DFT results

Within TASK on r2SCAN geometries, SnO2 (P42/mnm) at a substitutional W doping level of 8.6×10²⁰/cm³ (3.12% of Sn positions) (periodic charge-neutral doping, pristine r2SCAN lattice constants, SOC not included) (remark: not checked against measurements; dopant states pin the Fermi level, so the carrier count is an estimate) is found to have a mean energy of the lowest majority-spin W d level in the conduction band (above the valence band edge) of 3.49 eV, a bottom of the lowest majority-spin W d level in the conduction band (above the valence band edge) of 3.47 eV, a top of the lowest majority-spin W d level in the conduction band (above the valence band edge) of 3.51 eV, a filling of the lowest majority-spin W d level in the conduction band of 16 % and a share on W of the lowest majority-spin W d level in the conduction band of 69 %.